crystal & symmetry & system & method & remark & formation energy [eV] \\
\hline
MgSn3Zn2O6 & Pmm2 & neutral Mg interstitial, 24-atom cell, from the pure elements & r2SCAN+D3(BJ) & - & -0.20 \\
B4 Ca2 Ir5 & Fmmm, orthorhombic & neutral iridium-site vacancy (site 1 of 3), 44-atom cell, chemical potentials of the pure elements & PET-OMat-S (machine-learned potential) & - & 2.92 \\
MgTi2Sn & P4/mmm & neutral Mg vacancy, 32-atom cell, from the pure elements & r2SCAN+SOC & - & 1.46 \\
N2 Sn1 & Pa-3, cubic & neutral hydrogen interstitial, Sn-rich limit, 24-atom supercell & r2SCAN+D3(BJ)-ATM & - & 2.86 \\
F4 H4 O2 Rb1 V1 & C2/c, monoclinic & neutral fluorine-site vacancy (site 2 of 2), 24-atom cell, chemical potentials of the pure elements & DFT-PBEsol & - & 5.24 \\
As1 In2 P1 & Cm, monoclinic & neutral indium-site vacancy (site 2 of 8), 32-atom cell, chemical potentials of the pure elements & DFT-r2SCAN & - & 4.59 \\
La2PdAgGe2 & P-6m2 & neutral N interstitial, 24-atom cell, from the pure elements & r2SCAN+SOC & doubtful: it includes the strain energy of another functional's geometry & -0.78 \\
Al2 N8 Sn3 Zn3 & P-4, tetragonal & neutral native aluminum interstitial, 32-atom cell, chemical potentials of the pure elements & DFT-r2SCAN & - & 3.42 \\
La2ZnPtO6 & R-3 & neutral O vacancy, 30-atom cell, from the pure elements & DFT-HSE06 & doubtful: it includes the strain energy of another functional's geometry & 2.68 \\
S6 Se1 Zn7 & Imm2, orthorhombic & neutral selenium-on-sulfur antisite defect (site 2 of 3), 28-atom cell, chemical potentials of the pure elements & DFT-HSE06 & doubtful: it includes the strain energy of another functional's geometry & 0.26 \\
Al1 Fe1 Hf1 Pt1 & F-43m, cubic & neutral hafnium-on-aluminum antisite defect, 32-atom cell, chemical potentials of the pure elements & r2SCAN+rVV10 & - & 0.62 \\
As3 Ga1 In3 Sb1 & Amm2, orthorhombic & neutral gallium-on-indium antisite defect (next to 4 As), 32-atom cell, chemical potentials of the pure elements & r2SCAN+D3(BJ) & doubtful: it includes the strain energy of another functional's geometry & 0.17 \\
F7 I1 Pb4 & Cmcm, orthorhombic & neutral lead-site vacancy (4-fold site), 24-atom cell, chemical potentials of the pure elements & DFT-r2SCAN & - & 5.69 \\
Sr2Au3Bi & Fmmm & neutral Sr vacancy (13-fold site), 36-atom cell, from the pure elements & DFT-PBEsol & - & 3.53 \\
Al1 In7 P8 & Fmm2, orthorhombic & neutral oxygen interstitial, 32-atom cell, chemical potentials of the pure elements & MACE-MPA-0+D3(BJ) (machine-learned potential) & - & -2.35 \\
Cd1 Hg2 Te4 Zn1 & P-4m2, tetragonal & neutral cadmium-on-zinc antisite defect, 32-atom cell, chemical potentials of the pure elements & r2SCAN+rVV10 & - & 0.00 \\
Al3 Ge1 Ir1 Sn1 Y3 & P3, trigonal & neutral iridium-on-aluminum antisite defect, 27-atom cell, chemical potentials of the pure elements & MACE-MPA-0 (machine-learned potential) & - & -0.06 \\
beta-potassium silyl & - & neutral native hydrogen interstitial, 40-atom cell, chemical potentials of the pure elements & TM & doubtful: it includes the strain energy of another functional's geometry & 0.77 \\
Cd3 O8 Sn2 Zn1 & Pm, monoclinic & neutral tin-site vacancy (site 2 of 2), 28-atom cell, chemical potentials of the pure elements & vdW-DF2 & doubtful: it includes the strain energy of another functional's geometry & 9.31 \\
Mg3 O4 Zn1 & P-43m, cubic & neutral oxygen-site vacancy, 32-atom cell, chemical potentials of the pure elements & DFT (LDA) & - & 6.22 \\
Ga6 In1 P7 & R3, rhombohedral & neutral gallium-site vacancy (site 2 of 2), 28-atom cell, chemical potentials of the pure elements & DFT-r2SCAN & - & 4.78 \\
Ag1 Au6 Mg1 & P-6m2, hexagonal & neutral gold-site vacancy (site 1 of 2), 24-atom cell, chemical potentials of the pure elements & r2SCAN+SOC & doubtful: it includes the strain energy of another functional's geometry & 0.64 \\
ScNbPd6 & P4/mmm & neutral Nb vacancy, 32-atom cell, from the pure elements & AM05 & doubtful: it includes the strain energy of another functional's geometry & 2.42 \\
RuCuAl4 & P4/mmm & neutral Cu vacancy, 24-atom cell, from the pure elements & DFT-PBEsol & - & 1.01 \\
Ca1 Cl2 I2 Rb2 & I4/mmm, tetragonal & neutral rubidium-on-calcium antisite defect, 35-atom cell, chemical potentials of the pure elements & DFT-r2SCAN & - & 4.57 \\
Cd3 Se1 Te5 Zn3 & P3m1, trigonal & neutral cadmium-on-tellurium antisite defect (site 5 of 5), 36-atom cell, chemical potentials of the pure elements & vdW-DF & doubtful: it includes the strain energy of another functional's geometry & 1.98 \\
Mg2 N1 Sn1 Y1 & P4/mmm, tetragonal & neutral yttrium-site vacancy, 30-atom cell, chemical potentials of the pure elements & DFT-PBEsol & - & 4.46 \\
Ag2 Ga1 Sn1 Sr1 & Imm2, orthorhombic & neutral silver-on-gallium antisite defect, 25-atom cell, chemical potentials of the pure elements & DFT-r2SCAN & - & 0.58 \\
B3 Ga4 P7 & Cm, monoclinic & neutral phosphorus-site vacancy (site 2 of 7), 42-atom cell, chemical potentials of the pure elements & DFT-r2SCAN & - & 3.27 \\
Cs1 Hg1 Rb1 Sn1 & Amm2, orthorhombic & neutral native mercury interstitial, 32-atom cell, chemical potentials of the pure elements & DFT-r2SCAN & - & 0.33 \\
As3 Cs1 Zn4 & P4/mmm, tetragonal & neutral arsenic-site vacancy (8-fold site), 32-atom cell, chemical potentials of the pure elements & MACE-MPA-0 (machine-learned potential) & - & 1.34 \\
K2 Li1 Na1 Te2 & P-4m2, tetragonal & neutral sodium-on-lithium antisite defect, 48-atom cell, chemical potentials of the pure elements & DFT-r2SCAN & - & 0.09 \\